Relaxed structures from a DFT study of the reaction Al(CH3)3* → Al(CH3)2* + CH3* on Mo(110) precovered with 4.5 N(CH3)2 per nm²

They can include metastable forms and reference structures, such as a clean host or a free molecule. Learned potentials proposed many of the starting structures, and made any amorphous part.

A slab (C10H30Mo64N5), relaxed in rev-vdW-DF2 with the first 32 atoms held:
109
Lattice="10.9074 0 0 -3.6358 10.2836 0 0 0 25" pbc="T T F"
Mo 0 0 6
Mo 2.727 0 6
Mo 5.454 0 6
Mo 8.181 0 6
Mo -0.909 2.571 6
Mo 1.818 2.571 6
Mo 4.545 2.571 6
Mo 7.272 2.571 6
Mo -1.818 5.142 6
Mo 0.909 5.142 6
Mo 3.636 5.142 6
Mo 6.363 5.142 6
Mo -2.727 7.713 6
Mo 0 7.713 6
Mo 2.727 7.713 6
Mo 5.454 7.713 6
Mo 0.909 1.285 8.226
Mo 3.636 1.285 8.226
Mo 6.363 1.285 8.226
Mo 9.089 1.285 8.226
Mo 0 3.856 8.226
Mo 2.727 3.856 8.226
Mo 5.454 3.856 8.226
Mo 8.181 3.856 8.226
Mo -0.909 6.427 8.226
Mo 1.818 6.427 8.226
Mo 4.545 6.427 8.226
Mo 7.272 6.427 8.226
Mo -1.818 8.998 8.226
Mo 0.909 8.998 8.226
Mo 3.636 8.998 8.226
Mo 6.363 8.998 8.226
Mo 0.88 5.157 10.45
Mo 6.347 5.157 10.445
Mo -2.712 7.699 10.445
Mo 2.755 7.698 10.45
Mo 2.704 0.015 10.459
Mo 5.425 0.03 10.481
Mo 8.175 0.016 10.451
Mo 10.892 0.007 10.456
Mo 1.846 2.542 10.481
Mo -0.903 2.556 10.451
Mo 4.568 2.557 10.459
Mo 7.287 2.564 10.456
Mo 3.601 5.173 10.486
Mo 9.056 5.168 10.472
Mo 0.035 7.682 10.486
Mo 5.487 7.688 10.472
Mo 0.011 3.836 12.537
Mo 8.168 3.844 12.542
Mo 2.723 3.859 12.53
Mo 5.438 3.857 12.528
Mo -1.802 8.998 12.528
Mo 0.912 8.997 12.53
Mo 3.624 9.019 12.537
Mo 6.375 9.012 12.541
Mo 9.089 1.286 12.614
Mo 6.379 1.24 12.697
Mo 0.892 1.332 12.697
Mo 4.544 6.399 12.683
Mo -0.909 6.457 12.684
Mo 3.636 1.287 12.9
Mo 1.818 6.428 12.895
Mo 7.271 6.429 12.867
N 2.076 1.102 14.507
N 5.195 1.475 14.507
N 0.256 6.192 14.504
N 3.38 6.667 14.504
H 0.231 4.018 14.638
H 3.394 8.843 14.633
H 5.372 3.638 14.662
H -1.737 9.224 14.666
N 7.273 6.432 14.894
H 2.19 3.143 15.039
H 1.442 9.719 15.046
H 3.407 4.628 15.059
H 0.231 8.233 15.052
H 7.764 4.388 15.16
H 6.78 8.477 15.154
C 5.409 2.705 15.27
C 0.138 4.94 15.256
C 3.498 7.922 15.252
C -1.772 10.157 15.273
C 5.295 0.406 15.507
C 1.976 2.174 15.504
C 3.542 5.615 15.516
C 0.096 7.248 15.513
C 7.477 5.276 15.747
C 7.067 7.591 15.743
H 6.401 2.68 15.757
H -0.833 4.876 15.774
H 4.472 7.992 15.762
H -2.762 10.183 15.763
H 6.314 0.365 15.944
H 0.959 2.214 15.944
H 0.938 4.847 16.015
H 4.551 5.651 15.968
H -0.913 7.215 15.967
H 2.703 8.014 16.016
H 4.638 2.842 16.053
H -0.999 10.021 16.055
H 4.582 0.578 16.337
H 2.692 2.006 16.333
H 6.564 5.033 16.328
H 2.808 5.741 16.337
H 0.831 7.123 16.334
H 7.981 7.836 16.325
H 8.275 5.475 16.491
H 6.269 7.394 16.488
